First-principles data

We ran r2SCAN+rVV10 on C2HCl5 (P2_1/c) and found that its V/N is 20.1 Å3/atom. We ran HSE06 hybrid DFT on KNi3P3O11 (P2_1/c) and found that its max. abs. magnetic moment per Ni atom (within atomic spheres) is 1.76 μB. When Pd3CaSr2Sb4 (P-4m2) is calculated with r2SCAN+rVV10, the resistivity × MFP, worst axis is 63.2 ×10⁻¹⁶ Ω m². When La3Ge3Cl2 (C2/m) is calculated with r2SCAN+rVV10, the lanthanum 5d density of states at the Fermi energy per eV per lanthanum atom is 0.45, the lanthanum 4f density of states at the Fermi energy per eV per lanthanum atom is 0.078, the germanium 4s density of states at the Fermi energy per eV per germanium atom is 0.009, the germanium 4p density of states at the Fermi energy per eV per germanium atom is 0.14 and the chlorine 3p density of states at the Fermi energy per eV per chlorine atom is 0.019. When CuYCaTe3 (Cmcm) is calculated with r2SCAN+rVV10, the heat of formation is -1.34 eV per atom. When TiPtZn (P63/mmc) is calculated with r2SCAN meta-GGA, the bulk modulus B is 171 GPa. We ran r2SCAN+rVV10 on N4H18Te2O10F6S2 (P1) and found that its me* is 4.50 m_0. We ran r2SCAN+rVV10 on HfYLa2As4 (P2/m) and found that its 5d-projected electron count per La site in the occupied bands is 2.0, its 4f-projected electron count per La site in the occupied bands is 0.2, its barycentre of the filled part of the La 4f band referenced to the Fermi energy is -2.07 eV, its 4d-projected electron count per Y site in the occupied bands is 2.0, its 5d-projected electron count per Hf site in the occupied bands is 2.7 and its 4s-projected electron count per As site in the occupied bands is 1.5. When Co9TbSi4 (I4/mcm) is calculated with r2SCAN meta-GGA, the unscreened intraband plasma energy is 2.43 eV, the lowest bare plasma energy over all polarisations is 2.29 eV, the lowest plasmon energy is 18.75 eV, the LSPR quality factor −ε′/ε″ (λ = 633 nm) is 0.19, the fraction of incident sunlight absorbed by an opaque specimen is 41 % and the luminous transmittance of a 10 nm thick film is 26 %. We ran r2SCAN+rVV10 on Mg2LiKBr6 (C2/c) and found that its average partial charge on potassium by Bader partitioning is 0.85 e, its average partial charge on lithium by Bader partitioning is 0.90 e, its average partial charge on magnesium by Bader partitioning is 1.70 e and its average partial charge on bromine by Bader partitioning is -0.86 e. We ran r2SCAN meta-GGA on Au3Ba2P (Pmm2) and found that its nearest-neighbour Au–P distance is 2.49 Å, its smallest gold–gold separation d_min is 2.79 Å, its nearest-neighbour Ba–Au distance is 3.33 Å and its nearest-neighbour Ba–P distance is 3.41 Å. We ran r2SCAN+rVV10 on BiSnPt2Ba (P2_1/m) and found that its V/N is 24.9 Å3/atom. When C16H18O4 (P21/c) is calculated with r2SCAN+rVV10, the nearest-neighbour H–O distance is 0.98 Å, the nearest-neighbour C–H distance is 1.08 Å, the nearest-neighbour C–O distance is 1.36 Å and the smallest carbon–carbon separation d_min is 1.38 Å. We ran r2SCAN+rVV10 on Cs2KDyCl6 (Fm-3m) (remark: 4f levels left out) and found that its E above hull is 10 meV atom⁻¹ and its density is 3.33 g/cm^3. When C16H14O5 (P2_1) is calculated with r2SCAN+rVV10, the E above hull is 206 meV atom⁻¹, the crystal binding energy relative to isolated atoms is 5.15 eV per atom and the density is 1.40 g/cm^3. We ran r2SCAN+rVV10 on W2TeSe3 (Pm) and found that its ratio of bulk to shear moduli (K/G) is 1.64, its longitudinal sound velocity vL is 3.05 km/s, its shear wave velocity is 1.77 km/s, its average speed of sound is 1.96 km/s, its θD is 206 K and its lower limit of lattice thermal conductivity is 0.45 W m-1 K-1. We ran r2SCAN meta-GGA on CrYLaN4 (P2_1/m) and found that its heat of formation is -1.32 eV per atom. We ran r2SCAN meta-GGA on SnAu7Ba2 (P-4m2) and found that its DOS at EF with SOC is 0.41 per eV per atom. We ran r2SCAN meta-GGA on AlAg2Pd2 (I4/mmm) and found that its bulk modulus B is 135 GPa. When Cs2NaCmCl6 (Fm-3m) is calculated with HSE06 hybrid DFT, the calculated Eg is 6.23 eV. We ran r2SCAN meta-GGA on TaZrO4 (I4_1md) and found that its average partial charge on zirconium by Bader partitioning is 2.57 e, its average partial charge on tantalum by Bader partitioning is 2.77 e and its average partial charge on oxygen by Bader partitioning is -1.34 e. We ran r2SCAN meta-GGA on Zn5Ti4Sc (P4/mmm) and found that its maximum sphere-projected spin moment is 0.68 μB. When GaMn5V6 (Immm) is calculated with r2SCAN meta-GGA, the vanadium 3d density of states at the Fermi energy per eV per vanadium atom is 0.95, the manganese 3d density of states at the Fermi energy per eV per manganese atom is 0.33, the gallium 4s density of states at the Fermi energy per eV per gallium atom is 0.031 and the gallium 4p density of states at the Fermi energy per eV per gallium atom is 0.27. When Zn2PtMn (I4/mmm) is calculated with r2SCAN meta-GGA, the 3d-projected electron count per Mn site in the occupied bands is 5.6, the barycentre of the filled part of the Mn 3d band referenced to the Fermi energy is -3.21 eV, the 5d-projected electron count per Pt site in the occupied bands is 9.3, the barycentre of the filled part of the Pt 5d band referenced to the Fermi energy is -3.70 eV, the 3d-projected electron count per Zn site in the occupied bands is 10 and the barycentre of the filled part of the Zn 3d band referenced to the Fermi energy is -7.61 eV.